compound  symmetry  functional  volume [Å^3/atom]
GeSi7  No. 115  DFT-PBEsol  20.4
NbO8Si2Zr  No. 119  MACE-MPA-0 (machine-learned potential)  11.1